Calculated properties

Task: estimate the PBEsol+SOC result for LaMg3 [Fm-3m].
Answer: density of states within about 0.2 eV of the Fermi energy 0.541 states/eV per atom and average Fermi velocity 5.212 10⁵ m/s

Task: estimate the LDA result for Cd2STe [P-4m2] (+1.5% biaxial strain in the (110) plane, other dimensions held).
Answer: energy difference ΔE with respect to the unstrained lattice 4.836 meV per atom and ⟨σ_∥⟩ (tension positive) 1.804 GPa

Task: estimate the PET-OMat-S (machine-learned potential) result for Ti₄Al₃Ru [Im3̄m, No. 229] (remark: doubtful: the cell is unstable against strain in DFT).
Answer: stiffness matrix element C11 112.1 GPa, stiffness matrix element C12 133.2 GPa and stiffness matrix element C44 83.63 GPa

Q: What does PBE+D3(BJ) give for ordered BeTe₀.₂₅S₁.₇₅ [F4̄3m, No. 216]?
A: The volume is 19.5 A^3/atom.

Task: estimate the r2SCAN+rVV10 result for 3R-tantalum disulphide [R3m, No. 160].
Answer: density of states within about 0.2 eV of the Fermi energy 0.715 states/eV per atom and average Fermi velocity 2.792 10⁵ m/s

Q: What does PBEsol give for HfTaCN [P3m1]?
A: The volumetric mass density is 13.87 g/cc, the ⟨d_NN⟩ is 2.251 Å, the cell length a is 3.047 Å, the c-axis length is 5.738 Å and the mean distance between the tantalum site and the 6 closest atoms is 2.240 Å.

Q: What does WC give for defect chalcopyrite mercury selenogallate (-2% biaxial strain in the (110) plane)?
A: The effective mass of electrons is 0.11 m_e.

Q: What does r2SCAN give for CrNbN2 [R-3m] (remark: doubtful: it includes the strain energy of another functional's geometry)?
A: The E_form is -0.89 eV atom⁻¹.

Task: estimate the PBEsol result for RuPtPdNi [Pmmm, No. 47] (+3% shear strain between [001] and [010]).
Answer: density of states within about 0.2 eV of the Fermi energy 1.514 states/eV per atom, energy difference ΔE with respect to the unstrained lattice 5.301 meV per atom and shear stress τ 4.272 GPa

Task: estimate the PBE+D3(BJ) result for ordered In₀.₅Ga₀.₅Se [R3m, No. 160] (+2% biaxial strain in the (0001) plane) (remark: doubtful: the gap is so narrow that the bands may be crossed or inverted).
Answer: calculated direct band gap 0.142 eV

Q: What does r2SCAN give for Mo₄Cr₄CN₇ [P3m1, No. 156] (remark: doubtful)?
A: The density of states within about 0.4 eV of the Fermi energy is 0.558 states/eV per atom.

Task: estimate the PBE+D3(BJ) result for NbW₂MoS₈ [P3m1, No. 156] (+1.6% biaxial strain in the (0001) plane, other dimensions held).
Answer: ⟨d_NN⟩ 2.431 Å, minimum distance from S to its nearest neighbors 2.419 Å and d_max from S to its first coordination shell 2.452 Å